Computed values

| Formula | Case | Method | Remark | d(As–O) of the new bond in the product [Å] | d(H–Si) of the new bond in the product [Å] |
|---|---|---|---|---|---|
| dried amorphous SiO2 surface exposing strained Si sites (free OH density 1.4 nm⁻²) | reaction AsH3 → AsH2* + H* (opening one of the surface's Si-O bonds), slab cell with a surface area of 1.45 nm² | r2SCAN+rVV10 | one patch of a glass that a learned potential made; the slab has a lower form | 1.85 | 1.46 |